{"formula": "Pca2_1 Hf0.5Zr0.5O2 (011) slab in vacuum (8 cation layers)", "case": "polar axis c, Hf and Zr in alternate planes, with 1 × (O added as a peroxide) on each face per 37 Å² cell, faces named by its polarization as cut", "xc": "r2SCAN+rVV10", "remark": "not checked against measurements; the film left that phase as it relaxed, and what it became depends on the search", "eff. coordination no., cation layer 1 from the positive-polarization side": 5.8, "eff. coordination no., cation layer 2 from the positive-polarization side": 6.9, "eff. coordination no., cation layer 3 from the positive-polarization side": 6.2, "eff. coordination no., cation layer 4 from the positive-polarization side": 6.4, "eff. coordination no., cation layer 5 from the positive-polarization side": 6.4, "eff. coordination no., cation layer 6 from the positive-polarization side": 6.2}